Computed values

[r2SCAN+rVV10] trigonal InGe2SbTe5 (P3m1): n(Sb 5s) per atom summed over filled states = 1.9, centre of gravity of the occupied Sb 5s states with respect to the Fermi energy = -9.41 eV, n(Sb 5p) per atom summed over filled states = 2.8, n(Te 5s) per atom summed over filled states = 1.8, centre of gravity of the occupied Te 5s states with respect to the Fermi energy = -11.51 eV, n(Te 5p) per atom summed over filled states = 4.2
[r2SCAN+U] orthorhombic V6O11 (Cmcm): n(V 3d) per atom summed over filled states = 3.0, centre of gravity of the occupied V 3d states with respect to the Fermi energy = -3.70 eV, n(O 2p) per atom summed over filled states = 4.9, centre of gravity of the occupied O 2p states with respect to the Fermi energy = -4.66 eV
[r²SCAN] orthorhombic Na2Y(CO3)F3 (Pbca): n(F 2p) per atom summed over filled states = 5.7, occupied F 2p band center relative to the valence band maximum = -3.08 eV
[r²SCAN] tetragonal CaMgAu6 (P4/mmm): n(Au 5d) per atom summed over filled states = 9.8, centre of gravity of the occupied Au 5d states with respect to the Fermi energy = -4.70 eV
[r²SCAN] Y2Rh2Ir3B4 (Fmmm): n(B 2p) per atom summed over filled states = 2.5, centre of gravity of the occupied B 2p states with respect to the Fermi energy = -4.86 eV
[r2SCAN+rVV10] monoclinic C13H14ClN3O2 (P21): n(N 2p) per atom summed over filled states = 3.0, occupied N 2p band center relative to the valence band maximum = -5.57 eV, n(Cl 3p) per atom summed over filled states = 5.1, occupied Cl 3p band center relative to the valence band maximum = -3.14 eV
[r2SCAN+rVV10] rhombohedral Rb6SnCl8 (R-3): n(Rb 4p) per atom summed over filled states = 6.0, occupied Rb 4p band center relative to the valence band maximum = -9.69 eV, n(Sn 5s) per atom summed over filled states = 1.9, occupied Sn 5s band center relative to the valence band maximum = -4.35 eV, n(Sn 5p) per atom summed over filled states = 1.4, n(Cl 3p) per atom summed over filled states = 5.7
[r²SCAN] cubic Ti3RhN (Pm-3m): n(Ti 3d) per atom summed over filled states = 2.7, centre of gravity of the occupied Ti 3d states with respect to the Fermi energy = -2.06 eV, n(Rh 4d) per atom summed over filled states = 8.3, centre of gravity of the occupied Rh 4d states with respect to the Fermi energy = -2.50 eV, n(N 2p) per atom summed over filled states = 4.2, centre of gravity of the occupied N 2p states with respect to the Fermi energy = -5.45 eV
[r²SCAN] monoclinic Ga7BN8 (Cm): n(N 2p) per atom summed over filled states = 4.2, occupied N 2p band center relative to the valence band maximum = -3.03 eV
[r2SCAN+U+rVV10] monoclinic CsRbMnBr4 (P21/m): n(Br 4p) per atom summed over filled states = 5.7, occupied Br 4p band center relative to the valence band maximum = -1.64 eV
[r²SCAN] orthorhombic Mo2Rh5Pt (Amm2): n(Mo 4d) per atom summed over filled states = 5.1, centre of gravity of the occupied Mo 4d states with respect to the Fermi energy = -3.40 eV, n(Rh 4d) per atom summed over filled states = 8.2, centre of gravity of the occupied Rh 4d states with respect to the Fermi energy = -3.33 eV, n(Pt 5d) per atom summed over filled states = 8.8, centre of gravity of the occupied Pt 5d states with respect to the Fermi energy = -4.49 eV
[r²SCAN] Mg3Pd12Pt (P4/mmm): n(Pd 4d) per atom summed over filled states = 9.4, centre of gravity of the occupied Pd 4d states with respect to the Fermi energy = -2.57 eV, n(Pt 5d) per atom summed over filled states = 9.0, centre of gravity of the occupied Pt 5d states with respect to the Fermi energy = -2.72 eV